Compound	Symmetry	Case	Functional	Remark	Result
orthorhombic Zr2Ti3NbN6	Pmm2	neutral Ti-on-Zr antisite defect (site 2 of 2), periodic cell with 48 atoms	r²SCAN	-	mean outward shift of the defect site's first shell of neighbours -0.055 Å; largest shift of a host atom 0.113 Å
orthorhombic Sr2AuZn3	Fmmm	neutral vacant Sr site (next to 4 Au and 8 Zn), periodic cell with 36 atoms	r²SCAN	-	mean outward shift of the defect site's first shell of neighbours -0.020 Å; largest shift of a host atom 0.073 Å
tetragonal LaRh2P2	P4/nmm	neutral vacant La site, periodic cell with 40 atoms	r²SCAN	-	mean outward shift of the defect site's first shell of neighbours -0.018 Å; largest shift of a host atom 0.067 Å
tetragonal Ti4NbCN4	I4/mmm	neutral Ti-on-Nb antisite defect, periodic cell with 50 atoms	r²SCAN	-	mean outward shift of the defect site's first shell of neighbours -0.032 Å; largest shift of a host atom 0.032 Å
InSnSe3	P-1	neutral Se-on-In antisite, 30-atom cell	r²SCAN	-	mean outward shift of the defect site's first shell of neighbours 0.107 Å; largest shift of a host atom 0.459 Å
tetragonal Sr4GeS5	I4	neutral vacant S site (6-fold site), periodic cell with 40 atoms	HSE06	-	mean outward shift of the defect site's first shell of neighbours -0.037 Å; largest shift of a host atom 0.511 Å
rhombohedral Hf6C5	R-3m	neutral vacant Hf site (site 2 of 3), periodic cell with 33 atoms	r²SCAN	-	mean outward shift of the defect site's first shell of neighbours 0.126 Å; largest shift of a host atom 0.740 Å
monoclinic In3GaAl4Sb8	Pm	neutral vacant In site (site 3 of 3), periodic cell with 32 atoms	r²SCAN	-	mean outward shift of the defect site's first shell of neighbours -0.270 Å; largest shift of a host atom 0.397 Å
Ga8NP7	R3	neutral P-on-Ga antisite (site 1 of 4), 32-atom cell	r²SCAN	doubtful: the result may have an error that comes from the set-up or the analysis	mean outward shift of the defect site's first shell of neighbours -0.018 Å
Ag12Zn3Ga	P4/mmm	neutral Zn-on-Ag antisite (site 3 of 5), 32-atom cell	r²SCAN	-	mean outward shift of the defect site's first shell of neighbours -0.035 Å; largest shift of a host atom 0.056 Å
HfNi7As2	I4/mmm	neutral Ni vacancy (4-fold site), 50-atom cell	r²SCAN	-	mean outward shift of the defect site's first shell of neighbours -0.143 Å; largest shift of a host atom 0.145 Å
monoclinic Hf6Ta2C5N3	Pm	neutral vacant N site (site 2 of 3), periodic cell with 32 atoms	r²SCAN	-	mean outward shift of the defect site's first shell of neighbours 0.013 Å; largest shift of a host atom 0.035 Å
monoclinic Ti3VC2N2	Cm	neutral vacant N site (next to 5 Ti and 1 V), periodic cell with 32 atoms	r²SCAN	-	mean outward shift of the defect site's first shell of neighbours 0.087 Å; largest shift of a host atom 0.098 Å
RbVBr3	P63/mmc	neutral Rb vacancy, 30-atom cell	r²SCAN	-	mean outward shift of the defect site's first shell of neighbours 0.038 Å; largest shift of a host atom 0.074 Å
NaGeCl3	R3c	neutral Ge vacancy, 30-atom cell	r²SCAN	-	mean outward shift of the defect site's first shell of neighbours 0.662 Å; largest shift of a host atom 0.952 Å
tetragonal YPd5Si	P4/mmm	neutral vacant Si site, periodic cell with 28 atoms	r²SCAN	-	mean outward shift of the defect site's first shell of neighbours -0.024 Å; largest shift of a host atom 0.029 Å
hexagonal Zr4AlC2Sb	P-6m2	neutral vacant Sb site, periodic cell with 32 atoms	r²SCAN	-	mean outward shift of the defect site's first shell of neighbours -0.011 Å; largest shift of a host atom 0.064 Å
tetragonal Rh2PdSi2	P4/mbm	neutral Si-on-Rh antisite defect, periodic cell with 30 atoms	GGA-PBEsol	doubtful: the result may have an error that comes from the set-up or the analysis	mean outward shift of the defect site's first shell of neighbours 0.012 Å
rhombohedral TiRuO3	R-3	neutral Ti-on-Ru antisite defect, periodic cell with 40 atoms	r²SCAN	-	mean outward shift of the defect site's first shell of neighbours -0.087 Å; largest shift of a host atom 0.259 Å
B3NPAs	Cm	neutral B-on-As antisite, 24-atom cell	r²SCAN	-	mean outward shift of the defect site's first shell of neighbours -0.214 Å; largest shift of a host atom 0.223 Å
orthorhombic Ga3AlAs2Sb2	Cmm2	neutral Ga-on-Al antisite defect, periodic cell with 32 atoms	r²SCAN	-	mean outward shift of the defect site's first shell of neighbours -0.004 Å; largest shift of a host atom 0.010 Å
Ag3Sn	P63/mmc	neutral Sn-on-Ag antisite, 24-atom cell	r²SCAN	-	mean outward shift of the defect site's first shell of neighbours 0.055 Å; largest shift of a host atom 0.119 Å
orthorhombic ordered InP0.5Sb0.5	Ima2	neutral vacant Sb site (site 2 of 2), periodic cell with 32 atoms	r²SCAN	-	mean outward shift of the defect site's first shell of neighbours -0.251 Å; largest shift of a host atom 0.977 Å
monoclinic Ba2SrPt7B2	C2/m	neutral vacant Ba site, periodic cell with 36 atoms	r²SCAN	-	mean outward shift of the defect site's first shell of neighbours -0.048 Å; largest shift of a host atom 0.484 Å
tetragonal Zr12AgAl3	P4/mmm	neutral Al-on-Zr antisite defect (site 5 of 5), periodic cell with 32 atoms	r²SCAN	-	mean outward shift of the defect site's first shell of neighbours -0.022 Å; largest shift of a host atom 0.057 Å
LiLa2FeO6	R-3	neutral Fe vacancy, 40-atom cell	r²SCAN	not the ground state	mean outward shift of the defect site's first shell of neighbours 0.032 Å; largest shift of a host atom 0.099 Å
monoclinic Zr3CoSi3	C2/m	neutral vacant Zr site (8-fold site), periodic cell with 42 atoms	r²SCAN	-	mean outward shift of the defect site's first shell of neighbours -0.037 Å; largest shift of a host atom 0.185 Å
hexagonal Ba3ZrRu2O9	P6_3/mmc	neutral vacant Ba site (site 1 of 2), periodic cell with 30 atoms	r²SCAN	-	mean outward shift of the defect site's first shell of neighbours 0.035 Å; largest shift of a host atom 0.176 Å
Ta2MoCo8Ni	P3m1	neutral Ni-on-Co antisite (next to 7 Co, 1 Mo, 1 Ni and 3 Ta), 36-atom cell	GGA-PBEsol	-	mean outward shift of the defect site's first shell of neighbours 0.007 Å; largest shift of a host atom 0.030 Å
TaVSi	P-62m	neutral V-on-Si antisite (6-fold site), 27-atom cell	r²SCAN	-	mean outward shift of the defect site's first shell of neighbours -0.006 Å; largest shift of a host atom 0.084 Å
V12AuGa3	Pmmm	neutral Ga vacancy (site 2 of 2), 32-atom cell	r²SCAN	-	mean outward shift of the defect site's first shell of neighbours 0.023 Å; largest shift of a host atom 0.132 Å
monoclinic La3Ir7Cu2	C2/m	neutral vacant Ir site (7-fold site), periodic cell with 36 atoms	r²SCAN	-	mean outward shift of the defect site's first shell of neighbours 0.012 Å; largest shift of a host atom 0.117 Å